Computed values

Calculations on Nb2C (space group P-3m1) with GGA-PBEsol yield a bulk modulus of 232 GPa.